Simulation summary

Q: What does RPBE on rescaled r²SCAN geometries give for an additional Cl atom in a-Mo$_{2}$C (in one cell, at the most stable site, with nearby atoms Mo 2.34, Mo 2.41, Mo 2.44, Mo 2.54, Mo 2.70, Mo 2.95, Mo 2.99 Å away, without zero-point energy) (remark: not checked against measurements; the glass itself settled at a site, which makes this unsure; a most stable site has a host atom moved to another place, and a lower one may have been missed; a learned potential made the glass)?
A: The solution energy at the most stable site (per atom, from Cl2 gas) is 1.62 eV.